Calculated properties

bcc Mo(001) / Al-terminated CsCl-type RuAl(001) junction, listed from the bottom up, strained by up to 2.8%, close-packed rows parallel by r2SCAN meta-GGA (remark: an idealized interface) => vertical spacing between the top Mo plane and the bottom RuAl plane 1.72 Å, nearest-neighbor Mo-Al separation between the lower Mo and the upper RuAl 2.77 Å, nearest-neighbor Mo-Ru separation between the lower Mo and the upper RuAl 3.08 Å
the fcc Rh(111) / 4 atomic planes of fcc Al(111) / fcc Rh(111) junction, listed from the bottom up, strained by up to 3.2%, close-packed rows parallel, the two leads aligned by r2SCAN meta-GGA (remark: an idealized interface) => interplanar spacing across the interface between Al and the upper Rh 1.96 Å, minimum Al–Rh distance between the Al and the top Rh 2.51 Å
the fcc Cu(111) / 7 atomic planes of Ta-terminated rock-salt TaN(111) / fcc Cu(111) junction, listed from the bottom up, matched at 13:9:13 surface cells, strained by up to 1.5%, each crystal's close-packed rows turned from the last one's by 14° then 14°, the two leads aligned by r2SCAN meta-GGA (remark: an idealized interface) => interlayer separation, lower copper to TaN 2.11 Å, shortest Cu-N distance across the bottom TaN/Cu interface 3.28 Å, shortest Cu-Ta distance across the bottom TaN/Cu interface 2.55 Å
L12 Al3Sc(111) / one sheet of graphene / L12 Al3Sc(111) junction, listed from the bottom up, matched at 3:16:3 surface cells, strained by up to 0.9%, each crystal's close-packed rows turned from the last one's by 30° then 30°, the two leads aligned, taking the sheet's zigzag rows by r2SCAN+rVV10 (remark: an idealized interface) => interlayer spacing (between the graphene and the upper Al3Sc) 3.67 Å, shortest C-Al distance (between the graphene and the upper Al3Sc) 3.65 Å, shortest C-Sc distance (between the graphene and the upper Al3Sc) 3.79 Å
Al(111) (fcc)/IrAl(110) (CsCl-type) contact, listed from the bottom up, matched at 13:7 surface cells, strained by up to 1.1%, close-packed rows parallel by r2SCAN meta-GGA (remark: an idealized interface) => vertical spacing between the top Al plane and the bottom IrAl plane 2.24 Å, shortest Al-Al distance (between the lower Al and the upper IrAl) 2.70 Å, nearest-neighbor Al-Ir separation between the lower Al and the upper IrAl 2.54 Å
the N-terminated rock-salt TaN(111) / C54 TiSi2(001) junction, listed from the bottom up, matched at 7:3 surface cells, strained by up to 0.3%, each crystal's close-packed rows turned from the last one's by 18°, with a the shortest axis and c the longest by r2SCAN meta-GGA (remark: an idealized interface) => interlayer spacing (between the lower TaN and the upper TiSi2) 1.48 Å, smallest nearest-neighbour N–Si separation between the lower TaN and upper TiSi2 crystals 1.75 Å, smallest nearest-neighbour N–Ti separation between the lower TaN and upper TiSi2 crystals 2.01 Å, smallest nearest-neighbour Ta–Si separation between the lower TaN and upper TiSi2 crystals 2.99 Å, smallest nearest-neighbour Ta–Ti separation between the lower TaN and upper TiSi2 crystals 2.86 Å
fcc Cu(111)–fcc Cu(111) contact with a bcc Ta(110) interlayer 4 monolayers thick, listed from the bottom up, matched at 14:10:14 surface cells, strained by up to 2.1%, each crystal's close-packed rows turned from the last one's by 9° then 9°, the two leads twinned by r2SCAN meta-GGA (remark: an idealized interface) => interplanar spacing across the interface between Ta and the upper Cu 2.32 Å, minimum Ta–Cu distance between the Ta and the top Cu 2.52 Å
BCC Mo(110)/BCC Mo(110) contact with a cubic (B1) TiN(001) interlayer 6 atomic layers thick, listed from the bottom up, matched at 7:5:7 surface cells, strained by up to 2.6%, each crystal's close-packed rows turned from the last one's by 9° then 9° by r2SCAN meta-GGA (remark: an idealized interface) => interlayer separation, lower molybdenum to TiN 2.13 Å, shortest Mo-N distance across the bottom TiN/Mo interface 2.12 Å, shortest Mo-Ti distance across the bottom TiN/Mo interface 2.55 Å
the Si-terminated fluorite CoSi2(111) / 4 atomic planes of bcc Ta(110) / Si-terminated fluorite CoSi2(111) junction, listed from the bottom up, matched at 5:8:5 surface cells, strained by up to 1%, each crystal's close-packed rows turned from the last one's by 25° then 25°, the two leads aligned by r2SCAN meta-GGA (remark: an idealized interface) => interlayer spacing (between the Ta and the upper CoSi2) 2.08 Å, shortest Ta–Si distance across the interface between Ta and the upper CoSi2 2.45 Å, shortest Ta–Co distance across the interface between Ta and the upper CoSi2 2.79 Å
fcc Ir(111)/TiN(111)/fcc Ir(111) junction with 7 atomic layers of Ti-terminated rock-salt TiN, listed from the bottom up, matched at 16:13:16 surface cells, strained by up to 0.5%, each crystal's close-packed rows turned from the last one's by 14° then 14°, the two leads twinned by r2SCAN meta-GGA (remark: an idealized interface) => interlayer separation, lower iridium to TiN 2.21 Å, shortest Ir-N distance across the bottom TiN/Ir interface 3.36 Å, shortest Ir-Ti distance across the bottom TiN/Ir interface 2.41 Å
Mo(110)/PdAl(001) contact (bcc Mo, B20 PdAl), listed from the bottom up, matched at 20:6 surface cells, strained by up to 0.9%, each crystal's close-packed rows turned from the last one's by 5° by r2SCAN meta-GGA (remark: an idealized interface) => vertical spacing between the top Mo plane and the bottom PdAl plane 2.56 Å, nearest-neighbor Mo-Al separation between the lower Mo and the upper PdAl 2.54 Å, nearest-neighbor Mo-Pd separation between the lower Mo and the upper PdAl 2.57 Å
the B20 CoSi(001) / 4 atomic planes of bcc Ta(110) / B20 CoSi(001) junction, listed from the bottom up, matched at 5:12:5 surface cells, strained by up to 3.2%, each crystal's close-packed rows turned from the last one's by 8° then 8° by r2SCAN meta-GGA (remark: an idealized interface) => interlayer spacing (between the Ta and the upper CoSi) 2.42 Å, shortest Ta–Si distance across the interface between Ta and the upper CoSi 2.44 Å, shortest Ta–Co distance across the interface between Ta and the upper CoSi 2.34 Å
Si-terminated fluorite CoSi2(111) / 7 atomic planes of N-terminated rock-salt TaN(111) / Si-terminated fluorite CoSi2(111) junction, listed from the bottom up, matched at 9:13:9 surface cells, strained by up to 0.4%, each crystal's close-packed rows turned from the last one's by 14° then 14°, the two leads aligned by r2SCAN meta-GGA (remark: an idealized interface) => interlayer spacing at the bottom CoSi2/TaN interface 1.58 Å, smallest silicon-nitrogen distance between the lower CoSi2 and the TaN 1.78 Å, smallest silicon-tantalum distance between the lower CoSi2 and the TaN 2.81 Å, smallest cobalt-nitrogen distance between the lower CoSi2 and the TaN 2.05 Å, smallest cobalt-tantalum distance between the lower CoSi2 and the TaN 2.65 Å
fcc Cu(111) / 1 atomic plane of rock-salt TiN(001) / fcc Cu(111) junction, listed from the bottom up, matched at 5:3:5 surface cells, strained by up to 2.3%, each crystal's close-packed rows turned from the last one's by 14° then 14°, the two leads aligned by r2SCAN meta-GGA (remark: an idealized interface) => interlayer spacing between the TiN and the upper Cu 2.33 Å, minimum N-Cu distance at the interface between the TiN and the upper Cu 2.09 Å, minimum Ti-Cu distance at the interface between the TiN and the upper Cu 2.55 Å
fcc Cu(111) / 1 atomic plane of hcp Ru(0001) / fcc Cu(111) junction, listed from the bottom up, coherent, strained by up to 6.5%, close-packed rows parallel, the two leads aligned by r2SCAN meta-GGA (remark: an idealized interface) => interface distance d_int between Ru and the bottom Cu 2.21 Å, shortest Cu–Ru bond length between the bottom Cu and the Ru film 2.64 Å
the hcp Ru(0001) / 4 atomic planes of bcc Ta(110) / fcc Rh(111) junction, listed from the bottom up, matched at 11:9:11 surface cells, strained by up to 0.3%, each crystal's close-packed rows turned from the last one's by 5° then 5° by r2SCAN meta-GGA (remark: an idealized interface) => interface distance d_int between Ta and the bottom Ru 2.28 Å, shortest Ru–Ta bond length between the bottom Ru and the Ta film 2.58 Å
CsCl-type RhAl(110) / CsCl-type IrAl(110) junction, listed from the bottom up, strained by up to 0.3%, close-packed rows parallel by r2SCAN meta-GGA (remark: an idealized interface) => interlayer spacing (between the lower RhAl and the upper IrAl) 2.11 Å, shortest Al-Al distance (between the lower RhAl and the upper IrAl) 2.99 Å, smallest nearest-neighbour Al–Ir separation between the lower RhAl and upper IrAl crystals 2.59 Å, smallest nearest-neighbour Rh–Al separation between the lower RhAl and upper IrAl crystals 2.57 Å, smallest nearest-neighbour Rh–Ir separation between the lower RhAl and upper IrAl crystals 2.98 Å
Mo(110)/HfSi2(001) contact (bcc Mo, C49 HfSi2), listed from the bottom up, matched at 12:3 surface cells, strained by up to 2.9%, each crystal's close-packed rows turned from the last one's by 17° by r2SCAN meta-GGA (remark: an idealized interface) => vertical spacing between the top Mo plane and the bottom HfSi2 plane 2.18 Å, nearest-neighbor Mo-Si separation between the lower Mo and the upper HfSi2 2.47 Å, nearest-neighbor Mo-Hf separation between the lower Mo and the upper HfSi2 2.75 Å
bcc Mo(110) / D022 Al3Ti(112) junction, listed from the bottom up, matched at 12:3 surface cells, strained by up to 0.8%, close-packed rows parallel by r2SCAN meta-GGA (remark: an idealized interface) => vertical spacing between the top Mo plane and the bottom Al3Ti plane 2.25 Å, nearest-neighbor Mo-Al separation between the lower Mo and the upper Al3Ti 2.65 Å, nearest-neighbor Mo-Ti separation between the lower Mo and the upper Al3Ti 2.66 Å
L12 Al3Sc(111) / 6 atomic planes of rock-salt TiN(001) / L12 Al3Sc(111) junction, listed from the bottom up, matched at 3:10:3 surface cells, strained by up to 2.3%, close-packed rows parallel, the two leads aligned by r2SCAN meta-GGA (remark: an idealized interface) => interlayer distance between TiN and the upper Al3Sc 2.59 Å, minimum N–Al separation across the TiN/upper Al3Sc interface 2.08 Å, minimum N–Sc separation across the TiN/upper Al3Sc interface 2.35 Å, minimum Ti–Al separation across the TiN/upper Al3Sc interface 2.81 Å, minimum Ti–Sc separation across the TiN/upper Al3Sc interface 3.03 Å
Ta (bcc)/Ir (fcc) heterojunction with (110)/(111) interface planes, listed from the bottom up, matched at 5:6 surface cells, strained by up to 0.6%, each crystal's close-packed rows turned from the last one's by 19° by r2SCAN meta-GGA (remark: an idealized interface) => interplanar spacing across the interface between the lower Ta and upper Ir crystals 2.30 Å, shortest Ta-Ir nearest-neighbor distance across the Ir-on-Ta interface 2.51 Å
the bcc W(110) / CsCl-type NiAl(110) junction, listed from the bottom up, matched at 6:4 surface cells, strained by up to 2.2%, each crystal's close-packed rows turned from the last one's by 16° by r2SCAN meta-GGA (remark: an idealized interface) => vertical spacing between the top W plane and the bottom NiAl plane 2.28 Å, nearest-neighbor W-Al separation between the lower W and the upper NiAl 2.69 Å, nearest-neighbor W-Ni separation between the lower W and the upper NiAl 2.58 Å
the bcc Mo(110) / 9 atomic planes of O-terminated monoclinic MoO2(010) / bcc W(110) junction, listed from the bottom up, matched at 12:3:12 surface cells, strained by up to 3.8%, each crystal's close-packed rows turned from the last one's by 12° then 12° by r2SCAN meta-GGA (remark: an idealized interface; a layer is distorted or partly rebuilt; a lower structure may exist) => interlayer separation, lower molybdenum to MoO2 1.35 Å, shortest Mo-O distance across the bottom MoO2/Mo interface 2.00 Å, shortest Mo-Mo distance (between the lower Mo and the MoO2) 2.57 Å
HCP Os(0001)–FCC Rh(111) contact, listed from the bottom up, strained by up to 0.9%, close-packed rows parallel by r2SCAN meta-GGA (remark: an idealized interface) => interplanar spacing across the interface between the lower Os and upper Rh crystals 2.16 Å, shortest Os-Rh nearest-neighbor distance across the Rh-on-Os interface 2.67 Å
fcc Rh(111) / 4 atomic planes of fcc Ir(111) / fcc Rh(111) junction, listed from the bottom up, strained by up to 0.8%, close-packed rows parallel, the two leads aligned by r2SCAN meta-GGA (remark: an idealized interface; a lower structure may exist) => interplanar spacing across the interface between Ir and the upper Rh 2.21 Å, minimum Ir–Rh distance between the Ir and the top Rh 2.70 Å
interface between hcp Os(0001) and bcc Mo(110), listed from the bottom up, matched at 15:14 surface cells, strained by up to 0.7%, each crystal's close-packed rows turned from the last one's by 11° by r2SCAN meta-GGA (remark: an idealized interface) => interplanar spacing across the interface between the lower Os and upper Mo crystals 2.32 Å, shortest Os-Mo nearest-neighbor distance across the Mo-on-Os interface 2.50 Å
bcc Mo(110) / one sheet of h-BN / bcc Mo(110) junction, listed from the bottom up, matched at 7:9:7 surface cells, strained by up to 1.3%, each crystal's close-packed rows turned from the last one's by 6° then 6°, taking the sheet's zigzag rows by r2SCAN+rVV10 (remark: an idealized interface; a layer is distorted or partly rebuilt) => interlayer spacing (between the lower Mo and the h-BN) 2.73 Å, shortest Mo-B distance (between the lower Mo and the h-BN) 2.50 Å, shortest Mo-N distance (between the lower Mo and the h-BN) 2.19 Å
fcc-Ir(111)/hcp-Ru(0001)/fcc-Ir(111) with a 2-atomic-layer Ru film, listed from the bottom up, strained by up to 0.4%, close-packed rows parallel, the two leads aligned by r2SCAN meta-GGA (remark: an idealized interface) => interplanar spacing across the interface between Ru and the upper Ir 2.17 Å, minimum Ru–Ir distance between the Ru and the top Ir 2.68 Å
the C11b MoSi2(110) / 4 atomic planes of hcp Ti(0001) / C11b MoSi2(110) junction, listed from the bottom up, matched at 3:7:3 surface cells, strained by up to 0.6%, each crystal's close-packed rows turned from the last one's by 19° then 19° by r2SCAN meta-GGA (remark: an idealized interface) => interlayer spacing (between the lower MoSi2 and the Ti) 2.30 Å, d_min(Si–Ti) between the lower MoSi2 and the Ti layer 2.45 Å, d_min(Mo–Ti) between the lower MoSi2 and the Ti layer 2.62 Å
L12 Al3Sc(111) / CsCl-type RhAl(110) junction, listed from the bottom up, matched at 5:12 surface cells, strained by up to 1.5%, each crystal's close-packed rows turned from the last one's by 19° by r2SCAN meta-GGA (remark: an idealized interface) => interlayer spacing (between the lower Al3Sc and the upper RhAl) 2.37 Å, shortest Al-Al distance (between the lower Al3Sc and the upper RhAl) 2.60 Å, smallest nearest-neighbour Al–Rh separation between the lower Al3Sc and upper RhAl crystals 2.47 Å, smallest nearest-neighbour Sc–Al separation between the lower Al3Sc and upper RhAl crystals 2.72 Å, smallest nearest-neighbour Sc–Rh separation between the lower Al3Sc and upper RhAl crystals 2.61 Å
fcc Cu(111) / bcc Mo(001) junction, listed from the bottom up, matched at 9:5 surface cells, strained by up to 1.1%, each crystal's close-packed rows turned from the last one's by 16° by r2SCAN meta-GGA (remark: an idealized interface) => interplanar spacing across the interface between the lower Cu and upper Mo crystals 0.91 Å, shortest Cu-Mo nearest-neighbor distance across the Mo-on-Cu interface 2.50 Å
fcc Cu(111) / one sheet of 2H-MoS2 / fcc Cu(111) junction, listed from the bottom up, matched at 19:12:19 surface cells, strained by up to 0.1%, each crystal's close-packed rows turned from the last one's by 7° then 7°, the two leads twinned, taking the sheet's zigzag rows by r2SCAN+rVV10 (remark: an idealized interface) => interlayer spacing (between the lower Cu and the 2H-MoS2) 2.30 Å, shortest Cu-S distance (between the lower Cu and the 2H-MoS2) 2.29 Å